BaAg2GeSe2S2 in C2, CB electrons | r2SCAN + SOC (remark: The undoped crystal's own electrons and holes change the coefficient by 10 μV/K or more up to 10¹⁸ per cm³ at 900 K, and the second set's often at heavier doping and lower temperature too. Those values hang on the gap, and on giving electrons and holes the same relaxation time. r2SCAN usually makes a gap too narrow. HSE06 gives these bands a gap of 1.29 eV) | Seebeck coefficient (1e+18 cm⁻³ doping, 300 K): -427 μV K⁻¹ | Seebeck coefficient (1e+19 cm⁻³ doping, 300 K): -235 μV K⁻¹ | Seebeck coefficient (1e+20 cm⁻³ doping, 300 K): -82 μV K⁻¹ | Seebeck coefficient (1e+21 cm⁻³ doping, 300 K): -34 μV K⁻¹
Ag2GeSe2S in Cmc21, holes | r2SCAN + SOC (remark: The undoped crystal's own electrons and holes change the coefficient by 10 μV/K or more up to 10¹⁸ per cm³ at 600 K and up to 10¹⁹ at 900 K, and the second set's often at heavier doping and lower temperature too. Those values, of which some even have their sign reversed, hang on the gap, and on giving electrons and holes the same relaxation time. r2SCAN usually makes a gap too narrow. HSE06 gives these bands a gap of 1.05 eV) | Seebeck coefficient (1e+18 cm⁻³ doping, 300 K): 526 μV K⁻¹ | Seebeck coefficient (1e+19 cm⁻³ doping, 300 K): 329 μV K⁻¹ | Seebeck coefficient (1e+20 cm⁻³ doping, 300 K): 144 μV K⁻¹ | Seebeck coefficient (1e+21 cm⁻³ doping, 300 K): 51 μV K⁻¹
La2Ti2O5Se2 in C2/m, CB electrons | HSE06 + SOC | Seebeck coefficient (1e+18 cm⁻³ doping, 300 K): -534 μV K⁻¹ | Seebeck coefficient (1e+19 cm⁻³ doping, 300 K): -337 μV K⁻¹ | Seebeck coefficient (1e+20 cm⁻³ doping, 300 K): -147 μV K⁻¹ | Seebeck coefficient (1e+21 cm⁻³ doping, 300 K): -45 μV K⁻¹
GeAsP in P21, hole-type charge carriers | r2SCAN + SOC (remark: The undoped crystal's own electrons and holes change the coefficient by 10 μV/K or more up to 10¹⁸ per cm³ at 900 K, and the second set's often at heavier doping and lower temperature too. Those values hang on the gap, and on giving electrons and holes the same relaxation time. r2SCAN usually makes a gap too narrow. HSE06 gives these bands a gap of 1.42 eV) | Seebeck coefficient (1e+18 cm⁻³ doping, 300 K): 527 μV K⁻¹ | Seebeck coefficient (1e+19 cm⁻³ doping, 300 K): 335 μV K⁻¹ | Seebeck coefficient (1e+20 cm⁻³ doping, 300 K): 171 μV K⁻¹ | Seebeck coefficient (1e+21 cm⁻³ doping, 300 K): 54 μV K⁻¹
tetragonal lithium metaborate, CB electrons | HSE06 + SOC | Seebeck coefficient (1e+18 cm⁻³ doping, 300 K): -411 μV K⁻¹ | Seebeck coefficient (1e+19 cm⁻³ doping, 300 K): -219 μV K⁻¹ | Seebeck coefficient (1e+20 cm⁻³ doping, 300 K): -71 μV K⁻¹
RhSnS in P21/c, electrons | r2SCAN + SOC (remark: The undoped crystal's own electrons and holes change the coefficient by 10 μV/K or more up to 10¹⁹ per cm³ at 300 K, up to 10²⁰ at 600 K and up to 10²¹ at 900 K, and the second set's often at heavier doping and lower temperature too. Those values, of which some even have their sign reversed, hang on the gap, and on giving electrons and holes the same relaxation time. r2SCAN usually makes a gap too narrow. HSE06 gives these bands a gap of 0.53 eV) | Seebeck coefficient (1e+18 cm⁻³ doping, 300 K): -110 μV K⁻¹ | Seebeck coefficient (1e+19 cm⁻³ doping, 300 K): -430 μV K⁻¹ | Seebeck coefficient (1e+20 cm⁻³ doping, 300 K): -249 μV K⁻¹ | Seebeck coefficient (1e+21 cm⁻³ doping, 300 K): -99 μV K⁻¹
Sn(NH2)2F2 in C2/m, CB electrons | r2SCAN + SOC | Seebeck coefficient (1e+18 cm⁻³ doping, 300 K): -385 μV K⁻¹ | Seebeck coefficient (1e+19 cm⁻³ doping, 300 K): -196 μV K⁻¹ | Seebeck coefficient (1e+20 cm⁻³ doping, 300 K): -60 μV K⁻¹
ThAs2 in Pnma, electrons | HSE06 + SOC | Seebeck coefficient (1e+18 cm⁻³ doping, 300 K): 23 μV K⁻¹ | Seebeck coefficient (1e+19 cm⁻³ doping, 300 K): 21 μV K⁻¹ | Seebeck coefficient (1e+20 cm⁻³ doping, 300 K): 3 μV K⁻¹ | Seebeck coefficient (1e+21 cm⁻³ doping, 300 K): -23 μV K⁻¹
K2AgP in Cmcm, CB electrons | r2SCAN + SOC | Seebeck coefficient (1e+18 cm⁻³ doping, 300 K): -404 μV K⁻¹ | Seebeck coefficient (1e+19 cm⁻³ doping, 300 K): -214 μV K⁻¹ | Seebeck coefficient (1e+20 cm⁻³ doping, 300 K): -71 μV K⁻¹ | Seebeck coefficient (1e+21 cm⁻³ doping, 300 K): -31 μV K⁻¹
Ca(OH)2 in P-3m1, electrons | r2SCAN + SOC | Seebeck coefficient (1e+18 cm⁻³ doping, 300 K): -404 μV K⁻¹ | Seebeck coefficient (1e+19 cm⁻³ doping, 300 K): -213 μV K⁻¹ | Seebeck coefficient (1e+20 cm⁻³ doping, 300 K): -69 μV K⁻¹
Ba2LaSbO6 in R-3, hole-type charge carriers | HSE06 + SOC | Seebeck coefficient (1e+18 cm⁻³ doping, 300 K): 796 μV K⁻¹ | Seebeck coefficient (1e+19 cm⁻³ doping, 300 K): 597 μV K⁻¹ | Seebeck coefficient (1e+20 cm⁻³ doping, 300 K): 398 μV K⁻¹ | Seebeck coefficient (1e+21 cm⁻³ doping, 300 K): 197 μV K⁻¹
Bi2Se3 in P21/m, holes | r2SCAN + SOC (remark: The undoped crystal's own electrons and holes change the coefficient by 10 μV/K or more up to 10¹⁹ per cm³ at 600 K and up to 10²⁰ at 900 K, and the second set's often at heavier doping and lower temperature too. Those values, of which some even have their sign reversed, hang on the gap, and on giving electrons and holes the same relaxation time. r2SCAN usually makes a gap too narrow. HSE06 gives these bands a gap of 0.62 eV) | Seebeck coefficient (1e+18 cm⁻³ doping, 300 K): 608 μV K⁻¹ | Seebeck coefficient (1e+19 cm⁻³ doping, 300 K): 411 μV K⁻¹ | Seebeck coefficient (1e+20 cm⁻³ doping, 300 K): 219 μV K⁻¹ | Seebeck coefficient (1e+21 cm⁻³ doping, 300 K): 56 μV K⁻¹
CuSbF6 (copper(I) hexafluoroantimonate) in Fm-3m, CB electrons | r2SCAN + SOC (remark: The undoped crystal's own electrons and holes change the coefficient by 10 μV/K or more up to 10²⁰ per cm³ at 300 K, up to 10²⁰ at 600 K and up to 10²⁰ at 900 K, and the second set's often at heavier doping and lower temperature too. Those values hang on the overlap, and on giving electrons and holes the same relaxation time. r2SCAN can close a real gap. HSE06 gives these bands a gap of 0.42 eV) | Seebeck coefficient (1e+18 cm⁻³ doping, 300 K): -15 μV K⁻¹ | Seebeck coefficient (1e+19 cm⁻³ doping, 300 K): -16 μV K⁻¹ | Seebeck coefficient (1e+20 cm⁻³ doping, 300 K): -25 μV K⁻¹ | Seebeck coefficient (1e+21 cm⁻³ doping, 300 K): -17 μV K⁻¹
Zn3Se2S in Cc, CB electrons | r2SCAN + SOC | Seebeck coefficient (1e+18 cm⁻³ doping, 300 K): -252 μV K⁻¹ | Seebeck coefficient (1e+19 cm⁻³ doping, 300 K): -93 μV K⁻¹ | Seebeck coefficient (1e+20 cm⁻³ doping, 300 K): -25 μV K⁻¹
CuGa2AsTe2 in I-4m2, hole-type charge carriers | HSE06 + SOC | Seebeck coefficient (1e+18 cm⁻³ doping, 300 K): 356 μV K⁻¹ | Seebeck coefficient (1e+19 cm⁻³ doping, 300 K): 194 μV K⁻¹ | Seebeck coefficient (1e+20 cm⁻³ doping, 300 K): 92 μV K⁻¹ | Seebeck coefficient (1e+21 cm⁻³ doping, 300 K): 32 μV K⁻¹
HgBeSe2 in I-42d, electrons | HSE06 + SOC | Seebeck coefficient (1e+18 cm⁻³ doping, 300 K): -259 μV K⁻¹ | Seebeck coefficient (1e+19 cm⁻³ doping, 300 K): -98 μV K⁻¹ | Seebeck coefficient (1e+20 cm⁻³ doping, 300 K): -27 μV K⁻¹